Q: What does r2SCAN+rVV10 give for a MgCu2(100)/NaCl(100) stack (remark: this method failed a lab check: work of separation)?
A: The work of separation is 0.355 J/m^2.

Q: What does r2SCAN+rVV10 give for a KF(100)/Bi2MoO6(100) stack?
A: The work of separation is 0.630 J/m^2, the minimum distance across the interface d_min is 2.26 Å and the interfacial dipole energy is -2.02 eV.